DFT results

When CsRbPdH$_{4}$ (cesium rubidium palladium hydride) (P-4n2) is calculated with DFT-r2SCAN (remark: doubtful), the reciprocal of the direction-averaged inverse hole effective mass is 8.789 m_0. We ran r²SCAN+SOC on SrCaNF (R3m) (remark: doubtful) and found that its reciprocal of the direction-averaged inverse hole effective mass is 3.085 m_0. When B$_{2}$NP (P-4m2) is calculated with PBEsol+D3(BJ), the reciprocal of the direction-averaged inverse hole effective mass is 0.309 m_0. We ran DFT (LDA) on MgAs2O6 (P-31m) (remark: doubtful) and found that its reciprocal of the direction-averaged inverse hole effective mass is 3.144 m_0. When Sr$_{3}$Ca$_{5}$Ni$_{2}$S$_{12}$ (strontium calcium nickel sulfide) (R32) is calculated with DFT-r2SCAN, the reciprocal of the direction-averaged inverse hole effective mass is 0.706 m_0 and the E$_{mix}$ (ref. Ca$_{4}$NiS$_{6}$ and Sr$_{4}$NiS$_{6}$, both R-3c) is -2.871 meV per atom. When Ag$_{4}$Al$_{3}$GaTe$_{8}$ (silver aluminum gallium telluride) (P1) is calculated with DFT-r2SCAN, the reciprocal of the direction-averaged inverse hole effective mass is 0.771 m_0 and the E$_{mix}$ (ref. AgGaTe$_{2}$ and AgAlTe$_{2}$, both P21/c) is 0.659 meV per atom. We ran rVV10 on digallium pentatelluride (Ga$_{2}$Te$_{5}$) (C2/m) and found that its reciprocal of the direction-averaged inverse hole effective mass is 0.259 m_0, its VRH shear modulus G is 13.13 GPa, its VRH-averaged elastic modulus E is 33.03 GPa, its highest Γ-point phonon frequency of the simulation cell is 226.1 1/cm and its Voigt-Reuss-Hill Poisson ratio ν$_{VRH}$ is 0.258. When a two-dimensional structure of 4H-silver(I) iodide (P6$_{3}$mc) (thickness 1 layer) is calculated with r²SCAN+D3(BJ), the reciprocal of the direction-averaged inverse hole effective mass is 0.600 m_0. We ran DFT-PBEsol on SnPb$_{2}$CaTe$_{3}$S (Pm) and found that its reciprocal of the direction-averaged inverse hole effective mass is 0.117 m_0, its highest Γ-point phonon frequency of the simulation cell is 192.5 1/cm and its E$_{mix}$ (ref. CaPb$_{2}$SnTe$_{4}$ and CaPb$_{2}$SnS$_{4}$, both P2/m) is 36.71 meV per atom. When a two-dimensional structure of TiP$_{2}$S$_{6}$ (R3) (thickness 1 layer) is calculated with r²SCAN+D3(BJ), the reciprocal of the direction-averaged inverse hole effective mass is 1.045 m_0. When a two-dimensional structure of ZrSnS$_{4}$ (zirconium tin sulfide) (C2/c) (2-layer stack) is calculated with TM, the reciprocal of the direction-averaged inverse hole effective mass is 0.659 m_0. When RhAsP (P2$_{1}$) is calculated with rev-vdW-DF2 (remark: doubtful), the reciprocal of the direction-averaged inverse hole effective mass is 0.499 m_0.